{"compound": "W5Al3", "space_group": "P4/mmm, no. 123", "method": "r2SCAN, with independent particles", "thin-film extinction coefficient (k) at λ = 248 nm": 2.83, "248 nm refractive index (RI) of the film": 2.41}
{"compound": "SmAgBi2", "space_group": "P4/nmm, no. 129", "method": "r2SCAN", "average volume per atom [A^3/atom]": 27.0}